Computed values

Sr2Mg2SeS3 (space group Pmm2); LDA; direction-averaged hole mass mh (harmonic mean) 0.508 m_0
SrCaNCl (space group P-6m2); r²SCAN (remark: doubtful); direction-averaged hole mass mh (harmonic mean) 3.079 m_0
LaCuO2 (space group P63/mmc); OFR2 (remark: doubtful); direction-averaged hole mass mh (harmonic mean) 2.021 m_0
K3La3S3TeSe2 (space group Cm); PBEsol; direction-averaged hole mass mh (harmonic mean) 0.729 m_0; isotropic shear modulus μ (Hill approximation) 20.71 GPa; polycrystalline Young's modulus (Hill) 51.95 GPa; maximum phonon frequency at Γ (simulation cell) 221.8 cm-1; excess enthalpy over a mechanical mixture of R3m KLaSSe and R3m KLaSTe 4.161 meV atom⁻¹; Voigt-Reuss-Hill Poisson ratio ν_VRH 0.254
MgZn3S2Te2 (space group C2); PBEsol+D3(BJ)+U; direction-averaged hole mass mh (harmonic mean) 0.384 m_0
Be3Zn3S4Te2 (space group P3m1); r²SCAN; direction-averaged hole mass mh (harmonic mean) 0.372 m_0
NaIn2I3 (space group Immm); mBJ; direction-averaged hole mass mh (harmonic mean) 0.496 m_0
CaGa2Te4 (space group P-42m); LDA (remark: doubtful); direction-averaged hole mass mh (harmonic mean) 0.872 m_0
Cs2Rb4OTe2 (space group C2/m); LDA (VWN) (remark: doubtful); direction-averaged hole mass mh (harmonic mean) 3.293 m_0
BaSn3Te4 (space group Pm-3m); PBEsol (remark: doubtful: the gap is so narrow that the bands may be inverted); direction-averaged hole mass mh (harmonic mean) 0.059 m_0
SrCdOTe (space group P63mc); r²SCAN; direction-averaged hole mass mh (harmonic mean) 0.355 m_0
B2NP (space group P-4m2); LAK; direction-averaged hole mass mh (harmonic mean) 0.290 m_0
KBaI3 (space group Cmcm); r²SCAN; direction-averaged hole mass mh (harmonic mean) 1.291 m_0; maximum phonon frequency at Γ (simulation cell) 112.5 cm-1
BVO4 (space group I41/amd); PBEsol; direction-averaged hole mass mh (harmonic mean) 1.869 m_0; isotropic shear modulus μ (Hill approximation) 175.3 GPa; polycrystalline Young's modulus (Hill) 433.5 GPa; elastic stiffness coefficient c11 522.9 GPa; elastic stiffness coefficient c12 61.46 GPa
Bi4SSe3Te2 (space group R3m); PBEsol+D3(BJ); direction-averaged hole mass mh (harmonic mean) 0.549 m_0
HfSn2S6 (space group R-3); rVV10; direction-averaged hole mass mh (harmonic mean) 0.470 m_0; isotropic shear modulus μ (Hill approximation) 18.98 GPa; polycrystalline Young's modulus (Hill) 48.29 GPa; elastic stiffness coefficient c11 108.0 GPa; elastic stiffness coefficient c12 35.05 GPa
ScAl3O6 (space group P-6m2); SCAN+rVV10; direction-averaged hole mass mh (harmonic mean) 0.898 m_0
YTeF (space group P63mc); PBEsol+D3(BJ); direction-averaged hole mass mh (harmonic mean) 0.574 m_0; isotropic shear modulus μ (Hill approximation) 22.21 GPa; polycrystalline Young's modulus (Hill) 60.00 GPa; elastic stiffness coefficient c11 104.8 GPa; elastic stiffness coefficient c12 47.62 GPa
Li2In2S3Se (space group C2); r²SCAN; direction-averaged hole mass mh (harmonic mean) 0.621 m_0
LiSc2BiO6 (space group R3); r²SCAN (remark: doubtful); direction-averaged hole mass mh (harmonic mean) 2.349 m_0
YSbO2F2 (space group P-4m2); LDA; direction-averaged hole mass mh (harmonic mean) 1.143 m_0
SrGeF6 (space group R-3); PBEsol (remark: doubtful); direction-averaged hole mass mh (harmonic mean) 8.302 m_0
Y4ScAlN6 (space group C2/m); AK13; direction-averaged hole mass mh (harmonic mean) 0.477 m_0
Nb2FePtSn2 (space group I-42d); PBEsol; direction-averaged hole mass mh (harmonic mean) 1.113 m_0; isotropic shear modulus μ (Hill approximation) 70.42 GPa; polycrystalline Young's modulus (Hill) 186.1 GPa; elastic stiffness coefficient c11 276.1 GPa; elastic stiffness coefficient c12 128.1 GPa
BSi2P (space group I-42d); r²SCAN; direction-averaged hole mass mh (harmonic mean) 0.284 m_0
GaAlSb2 (space group P21/m); r²SCAN; direction-averaged hole mass mh (harmonic mean) 0.198 m_0; isotropic shear modulus μ (Hill approximation) 30.66 GPa; polycrystalline Young's modulus (Hill) 76.87 GPa; Voigt-Reuss-Hill Poisson ratio ν_VRH 0.254; Vickers hardness (empirical model) 4.629 GPa; vs experiment: Al0.5Ga0.5Sb (alloy, F-43m): Knoop hardness = 335 kgf/mm², or 3.29 GPa (polycrystal)
CaMgSe2 (space group R-3m); LDA; direction-averaged hole mass mh (harmonic mean) 0.372 m_0; isotropic shear modulus μ (Hill approximation) 38.56 GPa; polycrystalline Young's modulus (Hill) 96.11 GPa; elastic stiffness coefficient c11 111.8 GPa; elastic stiffness coefficient c12 37.03 GPa
Ca5Bi2O2 (space group P4/mmm); MS1; direction-averaged hole mass mh (harmonic mean) 0.206 m_0
RbTaSICl3 (space group P1); PBEsol (remark: doubtful); direction-averaged hole mass mh (harmonic mean) 3.348 m_0
CdSnGeO5 (space group C2/c); r²SCAN (remark: doubtful); direction-averaged hole mass mh (harmonic mean) 3.710 m_0
Al2SSe2 (space group I41md); r2SCAN+rVV10; direction-averaged hole mass mh (harmonic mean) 0.530 m_0
CaAl2ZrO6 (space group R3); PBEsol; direction-averaged hole mass mh (harmonic mean) 1.794 m_0; isotropic shear modulus μ (Hill approximation) 96.06 GPa; polycrystalline Young's modulus (Hill) 241.6 GPa; elastic stiffness coefficient c11 359.7 GPa; elastic stiffness coefficient c12 159.0 GPa